Computed values

Task: estimate the DD-PBE0 on HSE06 geometries result for Al on Hf's site next to F on O's site in HfO2 [Pca21] (charge -1, spin 1/2, on the O site with 3 Hf at a mean 2.10 Å, about C1 symmetry, nucleus: Hf with 7 O at 2.05 to 2.28 Å, 3.24 Å from the atom with the most spin) (remark: hardly checked against measurements for such a metal; this charge is never the stable one; the electron may be partly the host's own; the orbital term is left out, and may be large; the isotropic part lacks core polarization).
Answer: isotropic ¹⁷⁷Hf hyperfine coupling a 0.25 MHz and axial ¹⁷⁷Hf hyperfine coupling b (A∥ = a + 2b) 8.11 MHz